Simulation summary

Task: estimate the r2SCAN with HSE06 band edges result for a vacancy on the O sublattice (VO) in weberite-type Y3TaO7 (space group C2221) (site 8c at 0.18 0.37 0.54) (remark: further charges may be stable).
Answer: zero-phonon line energy E_ZPL for capture of a hole by the defect with charge -1 3.96 eV, E_rel (h⁺ capture at q = -1) 0.73 eV, mean phonon energy Eph for capture of a hole by the -1 charge state 61 meV, classical activation energy for non-radiative capture of a hole by the defect with charge -1 3.56 eV, emission peak energy for radiative hole capture in charge state -1 3.23 eV and emission FWHM at 300 K for hole capture in charge state -1 0.55 eV